DFT results

Formula, Space group, System, Functional, Result
ScTl2InBr6, R3, "selenium incorporated on the bromine sublattice (site 2 of 2), 1 in 18", HISS, calculated widest gap near the Fermi level 1.575 eV; calculated gap between filled and empty levels 1.225 eV; net spin moment of the cell 1 μB; largest spin moment on one atom 0.271 μB
beta-PdCu, -, "chromium incorporated on the copper sublattice, 1 in 16", r²SCAN, spin polarisation near the Fermi level 13.88 %; net spin moment of the cell 3.112 μB; largest spin moment on one atom 3.142 μB